Simulation summary

crystal	space group	system	theory	remark	result
Co	No. 225	free-standing wire, 0.46 nm across and running along [110],, 4 atoms per period	RPBE on rescaled PBEsol geometries	-	g(EF), electronic density of states per atom at the Fermi level 1.59 states/(eV atom)
Rh	No. 225	free-standing (111) nanofilm (thickness 1.1 nm), 5 atomic layers thick, top surface covered by an ordered hydrogen overlayer at 8 atoms nm⁻²	r2SCAN meta-GGA	magnetic here, unlike the bulk, perhaps spuriously; functionals differ widely on its moments	Fermi-level DOS normalized per conductor atom 1.30 states/(eV atom)
AlTi	No. 123	random vacancies on the Ti sublattice, 2.9 defects per 100 lattice sites, i.e. 6% of the Ti sublattice	GGA-PBEsol	-	g(EF), electronic density of states per atom at the Fermi level 0.92 states/(eV atom)
Cu	No. 225	free-standing (100) nanofilm (thickness 3.04 nm), 17-atomic-layer-thick film	PBEsol on rescaled r²SCAN geometries	-	g(EF), electronic density of states per atom at the Fermi level 0.310 states/(eV atom)
Ir	No. 225	aluminum atoms randomly occupying iridium lattice sites, 2.9 for every 100 atomic sites of the perfect crystal	GGA-PBEsol	-	g(EF), electronic density of states per atom at the Fermi level 0.88 states/(eV atom)
RuAl	Pm-3m	free-standing 0.78 nm thick (111) film, 9 atomic layers, both faces Al-terminated, with 6.5 N atoms/nm² adsorbed in an ordered layer on the top face	RPBE on rescaled r²SCAN geometries	-	Fermi-level DOS normalized per conductor atom 0.519 states/(eV atom)
Mo3Si	Pm-3n	randomly placed Mo vacancies, 12.0 per 100 lattice sites, or 16% of the Mo sites	GGA-PBEsol	-	g(EF), electronic density of states per atom at the Fermi level 0.62 states/(eV atom)
WSi2	I4/mmm	randomly placed B atoms on Si sites, 12.2 per 100 lattice sites, or 18% of the Si sites	GGA-PBEsol	-	g(EF), electronic density of states per atom at the Fermi level 0.27 states/(eV atom)
Al	Fm-3m	free-standing 0.92 nm thick (111) film, 4 atomic layers	PBEsol on rescaled r²SCAN geometries	-	g(EF), electronic density of states per atom at the Fermi level 0.493 states/(eV atom)
TiN	No. 225	free-standing (100) nanofilm (thickness 2.33 nm), 11-atomic-layer-thick film	RPBE on rescaled r²SCAN geometries	-	g(EF), electronic density of states per atom at the Fermi level 0.412 states/(eV atom)
Ti5Si3	No. 193	titanium atoms randomly occupying silicon lattice sites, 6.2 defects per 100 lattice sites, i.e. 17% of the Si sublattice	GGA-PBEsol	-	g(EF), electronic density of states per atom at the Fermi level 0.83 states/(eV atom)
NbSi2	No. 180	O atoms dispersed at random in the lattice interstices, 5.8 for every 100 atomic sites of the perfect crystal	GGA-PBEsol	-	g(EF), electronic density of states per atom at the Fermi level 0.32 states/(eV atom)
TiSi	No. 62	free-standing (001) nanofilm (thickness 0.75 nm), 12 atomic layers, both surfaces Si/Ti-terminated and cleaved 1.13 Å above the next Si/Ti layer	PBEsol on rescaled r²SCAN geometries	-	g(EF), electronic density of states per atom at the Fermi level 0.821 states/(eV atom)
AlCo	No. 221	free-standing wire, 0.46 nm across and running along [110],, 6 atoms per unit cell, composition Al3Co3	r²SCAN on rescaled PBEsol geometries	partly reconstructed from the ideal cut	g(EF), electronic density of states per atom at the Fermi level 0.293 states/(eV atom)
Al2Cu	No. 140	free-standing (110) nanofilm (thickness 2.26 nm), 21-layer slab, Al-terminated on both sides, outermost Al–Al interlayer spacing 1.35 Å before relaxation	RPBE on rescaled r²SCAN geometries	-	g(EF), electronic density of states per atom at the Fermi level 0.392 states/(eV atom)
RhAl	Pm-3m	randomly placed interstitial H atoms, 2.8 per 100 lattice sites	LDA on PBEsol geometries	-	g(EF), electronic density of states per atom at the Fermi level 0.35 states/(eV atom)